Computed values

Q: What does PBEsol give for In diffusion along the coincidence interface of Rh(111) with Ti-terminated TiN(111) (matched at 16:13 surface cells, rotated by 13.9°, TiN strained by -0.4% and -0.4%) (remark: the same calculation in r2SCAN missed its lab check; an idealized interface; metastable, as the host can rebuild around the defect)?
A: The energy of the In–vacancy complex on Rh sites above the most stable In configuration there is 1.28 eV.